* Sc3Au2Sn in Cmmm: r2SCAN nearest-neighbour bond length d(Sc–Au) 2.92 Å, nearest-neighbour bond length d(Sc–Sn) 2.99 Å
* tetragonal Au<sub>4</sub>AgSr<sub>2</sub>Sb<sub>3</sub> in P-4m2, no. 115: r²SCAN+rVV10 nearest-neighbour bond length d(Au–Sb) 2.64 Å, nearest-neighbour bond length d(Ag–Au) 2.77 Å, nearest-neighbour bond length d(Sr–Sb) 3.49 Å
* monoclinic TiGaCsO<sub>4</sub> in Cm, no. 8: r2SCAN nearest-neighbour bond length d(Ga–O) 1.79 Å, nearest-neighbour bond length d(Ti–O) 1.80 Å, nearest-neighbour bond length d(Cs–O) 3.06 Å
* tetragonal CuCeOS in P4/nmm, no. 129: r2SCAN nearest-neighbour bond length d(Ce–O) 2.33 Å, nearest-neighbour bond length d(Cu–S) 2.40 Å
* Cu10Mn2Sb4S13 in I-42m: r2SCAN nearest-neighbour bond length d(Cu–S) 2.23 Å, nearest-neighbour bond length d(Mn–S) 2.36 Å, nearest-neighbour bond length d(Sb–S) 2.43 Å
* La3Ru2Sn3 in C2/m: r2SCAN nearest-neighbour bond length d(La–Ru) 2.66 Å, nearest-neighbour bond length d(Ru–Sn) 2.66 Å, nearest-neighbour bond length d(La–Sn) 3.35 Å, shortest Sn–Sn distance 3.43 Å
* Sn4AsSe3 in I4/mmm: r²SCAN+rVV10 nearest-neighbour bond length d(Sn–As) 2.88 Å, nearest-neighbour bond length d(Sn–Se) 2.94 Å
* Mg3MnS4 in P2/c: r2SCAN nearest-neighbour bond length d(Mg–S) 2.60 Å, nearest-neighbour bond length d(Mn–S) 2.60 Å
* orthorhombic ZnRhGd in Pnma, no. 62: r2SCAN nearest-neighbour bond length d(Rh–Zn) 2.62 Å, nearest-neighbour bond length d(Gd–Rh) 2.92 Å
* orthorhombic AlZn<sub>2</sub>ZrHf in Amm2, no. 38: r2SCAN shortest Zn–Zn distance 2.50 Å, nearest-neighbour bond length d(Zn–Al) 2.61 Å, nearest-neighbour bond length d(Hf–Zn) 2.85 Å, nearest-neighbour bond length d(Zr–Zn) 2.86 Å
* cubic AgNi<sub>6</sub>Sc<sub>12</sub> in Im-3, no. 204: r2SCAN shortest Ni–Ni distance 2.36 Å, nearest-neighbour bond length d(Sc–Ni) 2.44 Å, nearest-neighbour bond length d(Sc–Ag) 3.16 Å
* monoclinic Cu<sub>3</sub>Li<sub>4</sub>O<sub>6</sub> in Cm, no. 8: r2SCAN nearest-neighbour bond length d(Cu–O) 1.82 Å, nearest-neighbour bond length d(Li–O) 1.87 Å